Simulation summary

## gas-phase silylation Ir(acac)3 + SiH4 → Ir(SiH3)(acac)2 + Hacac, Hacac: acetylacetone (enol), acac: acetylacetonate
ωB97X-D3(BJ) results
Ir-Si distance (new bond in the first product): 2.26 Å
Ir-Si Mayer bond order (new bond in the first product): 1.19
Hirshfeld charge on the Ir in the first product: 0.21 e
H-O distance (new bond in the second product): 1.01 Å
H-O Mayer bond order (new bond in the second product): 0.86